DFT results

Compound & System & Functional & Remark & Transition level above valence band of amorphous La2O3 (+2/+1) [eV] \\
\hline
V_O near the a-La$_{2}$O$_{3}$/a-SiO$_{2}$ interface & distance to interface 1 = 2.4 Å, in a-La$_{2}$O$_{3}$, La coordination number 3 & DFT-r2SCAN & one site in one model; a lower structure may be missing; the same calculation in HSE06 missed its lab check & 2.47 \\